formula & space group & case & method & remark & surface energy [J/m²] & expt. \\
\hline
fcc Cu(311) & - & 12.8-Å-thick slab & EAM (force field) & - & 1.47 & Cu (Fm-3m): mean surface energy = 1.67 J/m² \\
MnP(100) & Pnma, orthorhombic & 7.7-Å-thick slab & PBEsol & - & 2.90 & - \\
PtCoO₂ delafossite(112̄0) & - & 8.4-Å-thick slab & PBEsol & - & 1.86 & - \\
Pb2CGe & R3m & (11-20) surface, 8.2 Å film & PET-OMat-S (machine-learned potential) & - & 0.66 & - \\
Zr2Ni & I4/mcm & (101) surface, 8.0 Å film & PBEsol & - & 1.97 & - \\
GaAl₄As₅(100) & I4̄, tetragonal & 4.5-Å-thick slab & PBE+D3 & doubtful: it includes the strain energy of another functional's geometry & 1.35 & - \\
Ga₄PAsSb₂(010) & Cm, monoclinic & 6.2-Å-thick slab & PBEsol & - & 0.64 & - \\
MgO & Fm-3m & (001) surface, 12.5 Å film & LDA & - & 1.17 & surface energy = 1.2 J/m² ((001) face, extrapolated to 0 K, cleavage or contact angle) \\
hexagonal Na₃Bi(0001) & P6₃/mmc, hexagonal & 11.2-Å-thick slab & r²SCAN+rVV10+SOC & doubtful: it includes the strain energy of another functional's geometry & 0.42 & - \\
rock-salt YBi & Fm-3m & (001) surface, 9.5 Å film & PBE & - & 0.48 & - \\
SiC₃(112̄0) & R3m, rhombohedral & 4.2-Å-thick slab & PBEsol & - & 1.85 & - \\
ZrSiSe(100) & P4/nmm, tetragonal & 12.6-Å-thick slab & LDA & doubtful: it includes the strain energy of another functional's geometry & 1.87 & - \\
wurtzite ZnO(101̄0) & - & 8.5-Å-thick slab & PBE & - & 0.85 & - \\
MgZnO₂(112̄0) & R3̄m, rhombohedral & 6.1-Å-thick slab & PBE & - & 1.65 & - \\
lime (CaO) & - & (001) face, 14.2-Å-thick slab & PBEsol & doubtful: it includes the strain energy of another functional's geometry & 0.69 & CaO (Fm-3m): mean surface energy = 1.31 J/m² (296 K, total surface energy, heat of solution) \\
ZrTiVN₃(112̄0) & P3m1, trigonal & 4.6-Å-thick slab & r2SCAN & - & 2.67 & - \\